DFT results

compound & space group & system & functional & remark & result \\
\hline
ZrSi$_2$ & Cmcm & randomly distributed substitutional Si on Zr sites, 11.8 per 100 lattice sites, or 35% of the Zr sites & r2SCAN on PBEsol geometries & the lattice partly rebuilt itself on relaxing; not fully relaxed & N(E$_F$) 0.28 states/(eV atom) \\
CoSi$_2$ & Fm$\bar{3}$m & anti-site disordering, long-range order parameter 0.50, where 1 is ordered and 0 random, begun with parallel moments & GGA-PBEsol & the lattice partly rebuilt itself on relaxing; a cell changed shape, which a film might not allow; not fully relaxed & N(E$_F$) 0.43 states/(eV atom); excess energy per atom over the defect-free crystal 0.305 eV/atom \\
Ag & Fm$\bar{3}$m & free-standing (111) slab, 1.19 nm thick,, 5 atomic layers, with 6.9 O atoms/nm² adsorbed in an ordered layer on the top face & r²SCAN & magnetic here, unlike the bulk, perhaps spuriously & DOS at E$_F$ per conductor atom 0.302 states/(eV atom) \\
Al & Fm$\bar{3}$m & randomly distributed substitutional F on Al sites, 12.0 per 100 lattice sites & LDA on PBEsol geometries & the lattice partly rebuilt itself on relaxing & N(E$_F$) 0.36 states/(eV atom) \\
Ru & P6$_3$/mmc & randomly distributed substitutional Ag on Ru sites, 3.1 per 100 lattice sites & GGA-PBEsol & - & N(E$_F$) 0.85 states/(eV atom) \\
OsSi & Pm$\bar{3}$m & free-standing (110) slab, 1.87 nm thick,, 9 atomic layers & PBEsol on rescaled r2SCAN geometries & - & N(E$_F$) 0.364 states/(eV atom) \\
ScAl$_2$ & Fd$\bar{3}$m & free-standing (111) slab, 1.53 nm thick,, 13 atomic layers, both faces Al-terminated and cut 1.64 Å above the next Sc layer & PBEsol on rescaled r2SCAN geometries & - & N(E$_F$) 0.500 states/(eV atom) \\